DFT results

compound & space group & case & functional & remark & result & experimental value \\
\hline
Ag$_2$Cu$_3$Al$_8$ & #65 & neutral Al-site vacancy (10-fold site), 26-atom supercell & HISS & - & average DOS within approximately ±0.4 eV of the Fermi level 0.215 states/eV per atom & - \\
YZn$_2$Al$_2$ & #139 & Ga atom occupying an Al lattice site, 1 in every 10 substituted & DFT (PBEsol) & - & average DOS within approximately ±0.4 eV of the Fermi level 0.274 states/eV per atom & - \\
AgSbS2 & P4mm & - & DFT (PBEsol) & - & formation energy -0.2 eV per atom & AgSbS2 (phase not stated): formation enthalpy = -103 kJ/mol (298 K, EMF) \\
Zr3NO & R-3 & neutral Zr vacancy, 30-atom cell, from the pure elements & hybrid DFT (HSE06) & doubtful: it includes the strain energy of another functional's geometry & energy of formation 3.4 eV & - \\
Hf$_6$CN$_5$ & #12 & - & DFT (r2SCAN) & - & average DOS within approximately ±0.4 eV of the Fermi level 0.257 states/eV per atom & - \\
SrCa$_2$TeO$_6$ & #148 & neutral Sr-site vacancy, 40-atom supercell, referenced to the pure elements & DFT (PBEsol) & - & energy of formation 8.1 eV & - \\
LiSr$_2$RuO$_6$ & #14 & Na atom occupying a Sr lattice site, 1 in every 8 substituted & r2SCAN+D3(BJ) & - & average DOS within approximately ±0.4 eV of the Fermi level 0.341 states/eV per atom; spin polarization ratio near the Fermi energy 58.55 %; M$_{tot}$ per cell 2.917 μ_B; largest on-site spin moment 0.455 μ_B & - \\
In$_5$NAs$_4$ & #82 & Pb atom occupying an In lattice site (next to 4 As), 1 in every 20 substituted & DFT (PBEsol) & doubtful: it includes the strain energy of another functional's geometry & substitution energy E$_{sub}$ 1.0 eV & - \\